First-principles data

When gaseous AgC10H19N2 in the saturated vapor over solid Ag2(C10H19N2)2 (C10H19N2 has SMILES CC(C)(C)N=C1CCC(C)(C)[N-]1) (molecular crystal, space group P21/c, 2 formula units per primitive cell) is calculated with rev-vdW-DF2 (remark: this method missed its lab check on differences between like compounds; melting and decomposition are ignored; this method overstates metal-organics' vapor pressures, on average over tenfold; a very soft mode may overstate the entropy and pressure; this functional's sublimation energies depend on the pseudopotentials), the gas-phase mole fraction at the 1 Torr saturation temperature is 1.9e-10.